{"compound": "Ru(C2H4)Cl3* on Al-terminated RuAl(100)", "method": "rev-vdW-DF2", "remark": "the program warned about an electronic state", "closest Ru(ads)–Al(surf) contact [Å]": 2.46, "closest Cl(ads)–Al(surf) contact [Å]": 2.26, "longest ruthenium-carbon bond length in the adsorbate [Å]": 2.14, "internal C-C bond length of the adsorbate [Å]": 1.45, "longest ruthenium-chlorine bond length in the adsorbate [Å]": 2.59}